Formula	Method	Remark	Reaction energy (each species adsorbed separately) [eV]
loss of one H atom from adsorbed CH₃C(C)CH₃ to the Ru(101̄1) surface, leaving CH₃C(C)CH₂* and H*	r2SCAN+rVV10//rev-vdW-DF2	not checked against measurements	-0.67
reaction Mo((CH3)3CN)2Cl2* + Al(CH3)3* → Mo((CH3)3CN)2Cl* + Al(CH3)3Cl* on Mo(110)	optB88-vdW//rev-vdW-DF2	this method puts whole depositions too far uphill; a pose with a barely broken bond is lower	0.94